tetragonal Zr2Ni2In (P4/mbm) by r2SCAN, from the Fermi surface -> mean plasma frequency 3.47 eV
orthorhombic Cr2B3 (Cmcm) by r2SCAN, from the Fermi surface -> mean plasma frequency 2.31 eV
3R-LiTiS2 (R-3m) by r2SCAN+rVV10, from the Fermi surface -> mean plasma frequency 2.14 eV
MgCd (Pmma) by r2SCAN+rVV10, from the Fermi surface -> mean plasma frequency 6.70 eV
rhombohedral Zr4CN3 (R-3m) by r2SCAN, from the Fermi surface -> mean plasma frequency 6.85 eV
rhombohedral AgSbTe2 by r2SCAN+rVV10, from the Fermi surface -> mean plasma frequency 2.79 eV
rhombohedral Bi2Ge3S6 (R3m) by r2SCAN+rVV10, from the Fermi surface -> mean plasma frequency 1.34 eV
AlGe (P63/mmc) by r2SCAN, from the Fermi surface -> mean plasma frequency 6.90 eV
Ba5SbI4 (I4/m) by r2SCAN+rVV10, from the Fermi surface -> mean plasma frequency 3.55 eV
Sc2CdN (Cmcm) by r2SCAN, from the Fermi surface -> mean plasma frequency 2.68 eV
Hf2TiN (Immm) by r2SCAN, from the Fermi surface -> mean plasma frequency 3.62 eV
orthorhombic SrCoGa4 (Pmma) by r2SCAN, from the Fermi surface -> mean plasma frequency 3.70 eV
rhombohedral Sc2InTe (R-3m) by r2SCAN, from the Fermi surface -> mean plasma frequency 3.18 eV
rhombohedral Pt3Ag2 (R-3m) by r2SCAN+rVV10, from the Fermi surface -> mean plasma frequency 6.90 eV
hexagonal Mg2Ni3Zn (P63/mmc) by r2SCAN, from the Fermi surface -> mean plasma frequency 4.18 eV
NbAu3 (P4/mmm) by r2SCAN+rVV10, from the Fermi surface -> mean plasma frequency 6.43 eV
hexagonal PbTaSe2 (P-6m2) by r2SCAN, from the Fermi surface -> mean plasma frequency 4.04 eV
tetragonal Er2Ni2Sn (P4/mbm) by r2SCAN, from the Fermi surface -> mean plasma frequency 4.19 eV
monoclinic Hf3Zr2N4 (C2/m) by r2SCAN, from the Fermi surface -> mean plasma frequency 3.54 eV
CaMg4Au2 (P42/mnm) by r2SCAN, from the Fermi surface -> mean plasma frequency 5.00 eV
hexagonal Ag3Al (P63/mmc) by r2SCAN, from the Fermi surface -> mean plasma frequency 7.94 eV
monoclinic Zr2NiSi (P21/m) by r2SCAN, from the Fermi surface -> mean plasma frequency 3.22 eV
monoclinic Ca2AuZn3 (Cm) by r2SCAN, from the Fermi surface -> mean plasma frequency 4.35 eV
tetragonal Co8Ge (I4/mmm) by r2SCAN, from the Fermi surface -> mean plasma frequency 5.10 eV
tetragonal Cu3SiTe4 (I-42m) by r2SCAN+rVV10, from the Fermi surface -> mean plasma frequency 3.17 eV
Cs2HgAsI6 (Fm-3m) by r2SCAN+rVV10, from the Fermi surface -> mean plasma frequency 2.72 eV
1T-TiTe2 (P-3m1) by r2SCAN, from the Fermi surface -> mean plasma frequency 3.01 eV
trigonal TlHf3S6 (P-3m1) by r2SCAN, from the Fermi surface -> mean plasma frequency 2.37 eV
orthorhombic Nb12GaSn3 (Pmmm) by r2SCAN, from the Fermi surface -> mean plasma frequency 3.04 eV
CsCl-type ZrRu by r2SCAN, from the Fermi surface -> mean plasma frequency 4.84 eV
Cu3Ag (P4/nmm) by r2SCAN, from the Fermi surface -> mean plasma frequency 8.62 eV
Zr2NTe (R3m) by r2SCAN, from the Fermi surface -> mean plasma frequency 4.43 eV